the aqueous cleavage of the Ge-F bond of Ge(OH)3-F by acid hydrolysis with H3O⁺ (3 further explicit waters, etchant at 1 mol/L, associative path) was studied in LC-ωPBE-D3(BJ)/SMD//B3LYP-D4 (remark: this method missed its lab check; probably too high, as the hydronium must stay beside the bond), where its Gibbs free energy of activation ΔG‡ at 25 °C for the greatest climb from the reactants or any previously reached minimum equals 72.6 kJ mol⁻¹ and its log10 of the pseudo-first-order Eyring rate constant per bond in s⁻¹ at 25 °C and 1 mol/L etchant equals 0.1. an O vacancy near the SiO2/GaN interface, polar faces of GaN (3.6 Å into the amorphous SiO2 from interface 1, the Ga face, (0001), of GaN against SiO2, at a site bonded to 2 Si) was studied in hybrid DFT (HSE06) (remark: one site in one model; a metastable level; a nearby site is lower; a lower state of another sort isn't counted; not converged with the cell's size; this method missed its lab check), where its +2/+1 trap level above the GaN valence band edge equals 2.59 eV, its Ec − E(+2/+1), GaN equals 0.62 eV, its ε(+2/+1) − E_VBM, a-SiO2 equals 3.65 eV and its separation between the amorphous SiO2 conduction-band edge and the +2/+1 trap level, EC − Et equals 3.82 eV. F on O's site in amorphous InGaZnO4 of low density (5.24 g/cm³) (Fermi level at the conduction band minimum, against ½F2 and ½O2) was studied in DD-PBE0 (remark: a learned potential made the glass; not checked against measurements; some of its traps are shallow in r2SCAN, and may ionise in a larger cell), where its std. dev. of formation energy over sites, q = -1 equals 0.39 eV. BH2F* → BHF* + H* on Mo(110) was studied in RPBE//rev-vdW-DF2 (remark: not checked against measurements), where its energy change of the surface reaction, each species adsorbed on its own equals -0.38 eV.